With HSE, we obtain for LaTiAl2O6 (R32) a theoretical band-gap energy of 0.00 eV.

With r2SCAN+rVV10, we obtain for AlInO3 (R3m, #160) (-2% isotropic strain within the (11-20) plane) a theoretical band-gap energy of 2.96 eV.

With GW (G0W0@PBE), we obtain for SnTiS4 (P-3m1, #164) (+1.6% isotropic strain within the (0001) plane) a theoretical band-gap energy of 1.10 eV.

With HSE06+D3(BJ), we obtain for TiMgO3 (R-3, #148) (in the MgSiO3 lattice) a theoretical band-gap energy of 5.45 eV. Experimentally, unstrained TiMgO3 (geikielite, R-3) has a band gap of 3.7 eV.